Compound  System  Method  Remark  Result
B13C2(01-15) on a magnesium oxide (100) substrate  -  r2SCAN+rVV10 with HSE06 band edges  this method failed a lab check: a barrier's change between two metals on one substrate  electron injection barrier 2.55 eV; hole injection barrier 4.15 eV
copper dialuminide (101) on a SrZn2P2(10-11) substrate  -  r2SCAN+rVV10 with HSE06 band edges  this method failed a lab check: a barrier's change between two metals on one substrate  electron injection barrier 0.58 eV; hole injection barrier 0.87 eV
VRh on 4H-SiC(0001)  -  r2SCAN with HSE06 band edges  this method failed its lab check  electron injection barrier 1.55 eV; hole injection barrier 1.59 eV
interfacial F interstitial, PtSi(001) on Si(001)  0.84 x 10^14 cm^-2  r2SCAN  another sort of site lies lower; the Fermi level reaches a band edge; an idealized interface; this method failed its lab check  ΦBn 0.72 eV; valence-band Schottky barrier 0.06 eV
interface between Zr0.8Si0.2O2 and ML tungsten disulfide  -  r2SCAN with hybrid band edges  a learned potential made the glass; this method failed its lab check  conduction-band offset ΔEc (Zr0.8Si0.2O2 relative to WS2) 1.439 eV; valence-band offset ΔEv (hole barrier) 2.573 eV
RuZn3 on top of germanium(111)  -  r2SCAN with HSE06 band edges  this method failed its lab check  electron injection barrier 0.67 eV; hole injection barrier -0.01 eV
Nb3In on top of H-terminated diamond(111)  -  r2SCAN with HSE06 band edges  this method failed its lab check  electron injection barrier 4.71 eV; hole injection barrier 0.58 eV
P63/mmc Zr2InN(0001) on P-3m1 PtS2(0001)  -  r2SCAN+rVV10 with HSE06 band edges  this method failed a lab check: a barrier's change between two metals on one substrate  electron injection barrier 0.85 eV; hole injection barrier 0.35 eV
copper(110)/ML zirconium triselenide junction  -  r2SCAN+rVV10 with HSE06 band edges  the sheet didn't stay whole; this method failed a lab check: a barrier's change between two contacts, against spectra  electron injection barrier 0.23 eV; hole injection barrier 0.994 eV
Ti2Ga on top of H-terminated diamond(111)  -  r2SCAN with HSE06 band edges  this method failed its lab check  electron injection barrier 4.64 eV; hole injection barrier 0.66 eV
iridium(111) deposited on indium tantalate (010)  -  r2SCAN+rVV10 with HSE06 band edges  -  electron injection barrier 1.99 eV
Zr5Si3 on top of silicon(110), with segregated La  -  r2SCAN with HSE06 band edges  this method failed its lab check  electron injection barrier 0.37 eV; hole injection barrier 0.75 eV